Calculated properties

MgAu₅Al (P4/mmm), neutral vacant Au site (Va_Au) (11-fold site), 28-atom cell, from the pure elements by hybrid DFT (HSE06) (remark: doubtful: it includes the strain energy of another functional's geometry) => defect formation energy 0.95 eV
WCrB₂ (I4₁md) by DFT (PBEsol) => mean density of states in a window of roughly ±0.4 eV centred on E_F 0.531 states/eV per atom
AgCuS6 (C2/m), sheet, 1 layer by TM (remark: doubtful: it includes the strain energy of another functional's geometry) => E_form 0.03 eV/atom
ferroelectric LiNbO₃ (R3c), Ir on the Nb site (Ir_Nb), 1 in 8 by BLYP => total spin magnetic moment of the cell 2 μB, largest on-site spin moment 1.054 μB
Ba2Ag2NiO2Se2 (I4/mmm), S substituting for Se, 1 in 8 by hybrid DFT (HSE06) (remark: doubtful: it includes the strain energy of another functional's geometry) => substitutional energy 0.20 eV
BiAsSe₃, neutral vacant Se site (Va_Se) (next to 3 Bi) in a sheet, 45-atom cell by WC => ionization energy 5.22 eV
Nb₅Mo₄Al (P4/mmm), (110) facet, 9.1 Å film by r²SCAN+SOC (remark: doubtful: it includes the strain energy of another functional's geometry) => surface energy γ 2.52 J/m^2
Te (P3121), (0001) surface, 4.0 Å film by DFT (PBEsol) => calculated bandgap 0.00 eV [experiment: bulk Te (hexagonal, P3121): band gap = 0.34 eV]